First-principles data

Calculations on Fe5As(010) surface (space group Cmmm, No. 65) (film 5.9 angstroms in thickness) with HSE12s (remark: doubtful: it includes the strain energy of another functional's geometry) yield a surface energy of 2.19 J/m2.

Calculations on BaIr2B2(101) surface (space group I4/mmm, No. 139) (film 7.4 angstroms in thickness) with r²SCAN yield a surface energy of 1.44 J/m2.

Calculations on the (001) surface of La3In2Ga2 (space group C2/m) (7.8 Å film) with HISS (remark: doubtful: it includes the strain energy of another functional's geometry) yield a surface energy of 0.89 J/m2.

Calculations on Sc6Cu5Zn(010) surface (space group Cmmm, No. 65) (film 13.7 angstroms in thickness) with r²SCAN+D3(BJ) (remark: doubtful: it includes the strain energy of another functional's geometry) yield a surface energy of 1.70 J/m2.

Calculations on BaMgZn2Ga2(11-20) surface (space group P-3m1, No. 164) (film 4.4 angstroms in thickness) with r²SCAN yield a surface energy of 0.74 J/m2.

With SevenNet-l3i5 (machine-learned potential), we obtain for Pb2HgO2Cl2(010) surface (space group C2/m, No. 12) (film 3.9 angstroms in thickness) a surface energy of 0.17 J/m2.

With MS-B86bl, we obtain for Cd2OS(110) surface (space group Cmc2_1, No. 36) (film 3.5 angstroms in thickness) (remark: doubtful: it includes the strain energy of another functional's geometry) a surface energy of 0.21 J/m2.

Calculations on NiSnSb(0001) surface (space group R-3m, No. 166) (film 7.0 angstroms in thickness) with MACE-MPA-0 (machine-learned potential) yield a surface energy of 0.34 J/m2.